First-principles data

Q: What does CCSD(T)//PBE0-D3(BJ) give for the gas-phase reaction MoCl5 + SiH4 → MoHCl4 + SiH3Cl (remark: not checked against measurements)?
A: The reaction enthalpy at 298 K is -28.2 kJ mol⁻¹.

Q: What does PBE0-D3(BJ) give for the gas-phase reaction Al(N(CH3)2)2(Me-amd) → Al(N(CH3)2)2 + Me-amd (Me-amd: N,N'-dimethylacetamidinate) (remark: not checked against measurements)?
A: The reaction enthalpy at 298 K is 470.0 kJ mol⁻¹ and the reaction entropy at 298 K and 1 bar is 193 J/(mol K).

Q: What does ωB97M-V//ωB97X-D3(BJ) give for the gas-phase ligand exchange SiH(CH3)3 + BH3 → SiH2(CH3)2 + BH2CH3 (remark: not checked against measurements)?
A: The enthalpy of reaction at 298 K is -10.7 kJ mol⁻¹, the free enthalpy of reaction Δ_rG at 100 °C and 1 bar is -20.2 kJ mol⁻¹, the free enthalpy of reaction Δ_rG at 200 °C and 1 bar is -22.6 kJ mol⁻¹, the free enthalpy of reaction Δ_rG at 300 °C and 1 bar is -25.0 kJ mol⁻¹ and the free enthalpy of reaction Δ_rG at 400 °C and 1 bar is -27.3 kJ mol⁻¹.

Task: estimate the ωB97M-V//PBE0-D3(BJ) result for the gas-phase reaction Mo(NEtMe)5 → Mo(NHMe)(NEtMe)4 + C2H4 (remark: not checked against measurements).
Answer: reaction enthalpy at 298 K 65.2 kJ mol⁻¹, Gibbs free energy of reaction at 298 K and 1 bar 18 kJ mol⁻¹, Gibbs free energy of reaction at 500 K and 1 bar -16 kJ mol⁻¹ and Gibbs free energy of reaction at 700 K and 1 bar -49 kJ mol⁻¹

Q: What does r²SCAN-D4//PBE0-D3(BJ) give for the gas-phase reaction Zr(CH3O)(MeCp)2(CH3) → Zr(HCHO)(MeCp)2 + CH4 (remark: not checked against measurements)?
A: The reaction enthalpy at 298 K is 77.4 kJ mol⁻¹.

Task: estimate the ωB97M-V//ωB97X-D3(BJ) result for the gas-phase ligand exchange RuOF4 + BH3 → RuH(O)F3 + BH2F (remark: not checked against measurements; a species has a lower, rearranged form).
Answer: enthalpy of reaction at 298 K -191.0 kJ mol⁻¹, free enthalpy of reaction Δ_rG at 100 °C and 1 bar -202.1 kJ mol⁻¹, free enthalpy of reaction Δ_rG at 200 °C and 1 bar -205.0 kJ mol⁻¹, free enthalpy of reaction Δ_rG at 300 °C and 1 bar -207.6 kJ mol⁻¹ and free enthalpy of reaction Δ_rG at 400 °C and 1 bar -210.3 kJ mol⁻¹

Task: estimate the ωB97M(2)//PBE0-D3(BJ) result for the gas-phase reaction AlMe2(vinyl) → AlHMe2 + C2H2 (remark: not checked against measurements).
Answer: reaction enthalpy at 298 K 179.5 kJ mol⁻¹

Q: What does ωB97M(2)//PBE0-D3(BJ) give for the gas-phase reaction SeHCl → Se + HCl (remark: not checked against measurements)?
A: The reaction enthalpy at 298 K is 132.0 kJ mol⁻¹.

Q: What does CCSD(T)//ωB97X-D3(BJ) give for the gas-phase conversion of TiBr4 to Ti(SiHCl2)Br3 via silylation by SiH2Cl2 with release of HBr (remark: not checked against measurements)?
A: The enthalpy of reaction at 298 K is 160.6 kJ mol⁻¹.

Task: estimate the CCSD(T)//ωB97X-D3(BJ) result for the gas-phase reaction Al(CH3)3 + SiH3OSiOSiH3 → Al(Si(CH3)(OSiH3)2)(CH3)2 (second reactant: a molecular model of a twofold Si, which is a silylene; surface modeled: silica) (remark: not checked against measurements; the new group bends back onto the metal, which a surface may not allow).
Answer: enthalpy of reaction at 298 K -131.0 kJ mol⁻¹

Task: estimate the r²SCAN-D4//ωB97X-D3(BJ) result for the gas-phase oxidative addition Ru(tmm)(CO)2 + SiH2Cl2 → Ru(SiH2Cl)(tmm)Cl(CO)2 (tmm: trimethylenemethane) (remark: the same calculation in ωB97M-V missed its lab check on transition metals' reaction enthalpies).
Answer: enthalpy of reaction at 298 K -27.7 kJ mol⁻¹

Task: estimate the r²SCAN-D4//PBE0-D3(BJ) result for the gas-phase reaction RuCpEt(CO)2 → RuCpH(CO)2 + C2H4 (remark: not checked against measurements).
Answer: reaction enthalpy at 298 K 69.4 kJ mol⁻¹

Task: estimate the CCSD(T)//PBE0-D3(BJ) result for the gas-phase reaction SnMe3(NHMe) → SnHMe3 + HN=CH2 (remark: not checked against measurements).
Answer: reaction enthalpy at 298 K 101.5 kJ mol⁻¹

Task: estimate the r²SCAN-D4//PBE0-D3(BJ) result for the gas-phase reaction Mo(CH2CHCH2)4 → MoH(CH2CHCH2)3 + CH2CCH2 (remark: not checked against measurements).
Answer: reaction enthalpy at 298 K 192.7 kJ mol⁻¹

Task: estimate the PW6B95-D3(BJ)//ωB97X-D3(BJ) result for the gas-phase reaction HCl + SiH(OSiH3)3 → H2 + SiCl(OSiH3)3 (second reactant: a molecular model of a hydride; surface modeled: silica) (remark: not checked against measurements).
Answer: enthalpy of reaction at 298 K -91.5 kJ mol⁻¹

Task: estimate the PW6B95-D3(BJ)//ωB97X-D3(BJ) result for the gas-phase reaction Hf(N(CH3)2)3Cp + Si(OH)(NH2)3 → Hf(OSi(NH2)3)(N(CH3)2)2Cp + HN(CH3)2 (second reactant: a molecular model of a silanol on nitride; surface modeled: silicon nitride) (remark: not checked against measurements).
Answer: enthalpy of reaction at 298 K -93.9 kJ mol⁻¹